Calculated properties

* H2O adsorbed on bare hexagonal La2O3(0001), coverage 0.83 per nm², intact: r2SCAN+rVV10 d_min(O_ads-La_surf) 2.66 Å, d_min(H_ads-La_surf) 2.62 Å, shortest H···acceptor distance in an O-H···O hydrogen bond from the adsorbate 1.70 Å, largest O-H bond length change, adsorbed minus free molecule 0.039 Å